{"formula": "(0001)-oriented wurtzite Al0.67Sc0.33N between short-circuited titanium-terminated TiN(111) electrodes", "case": "8 cation planes thick, ordered alloy with zigzag chains of the rarer cation, rock-salt TiN strained to fit the film, abrupt single-domain model, polarized from bottom to top, with one N vacancy in the layer of cation plane 5 from the bottom, one per 55 Å², neutral cell, planes counted from the interface that the polarization points away from", "xc": "r2SCAN+rVV10", "remark": "not checked against measurements; the electrode is strained by up to 5.6%", "out-of-plane polar cation-anion offset in cation plane 7 [Å]": 0.58, "out-of-plane polar cation-anion offset in cation plane 8 [Å]": 0.61}
{"formula": "short-circuited Pt(111)/wurtzite AlN(0001)/Pt(111) capacitor", "case": "8 cation planes thick, fcc Pt strained to fit the film, abrupt single-domain model, with 1/3 N removed and 1/3 O added for each outermost cation at its top interface, polarized toward the top interface, planes counted from the interface that the polarization points away from", "xc": "r2SCAN+rVV10", "remark": "not checked against measurements; an electrode reconstructed", "out-of-plane polar cation-anion offset in cation plane 7 [Å]": 0.57}
{"formula": "short-circuited Mo(110)/wurtzite Al0.67Sc0.33N(0001)/Mo(110) capacitor", "case": "8 cation planes thick, ordered alloy with zigzag chains of the rarer cation, bcc Mo strained to fit the film, single domain, with Ti in place of the metal of the electrode's first plane at its top interface, polarized toward the top interface, planes counted from the interface that the polarization points away from", "xc": "r2SCAN+rVV10", "remark": "not checked against measurements; an interface reacted", "out-of-plane polar cation-anion offset in cation plane 7 [Å]": 0.50, "out-of-plane polar cation-anion offset in cation plane 8 [Å]": -0.10}
{"formula": "short-circuited Ni(111)/wurtzite Al0.75Y0.25N(0001)/Ni(111) capacitor", "case": "8 cation monolayers, alloy ordered with zigzag chains of the minor cation, misfit taken up by straining the fcc Ni, atomically abrupt interfaces, no domain walls, numbering starts at the interface with negative polarization charge", "xc": "r2SCAN+rVV10", "remark": "not checked against measurements", "out-of-plane polar cation-anion offset in cation plane 7 [Å]": 0.59, "out-of-plane polar cation-anion offset in cation plane 8 [Å]": 0.61}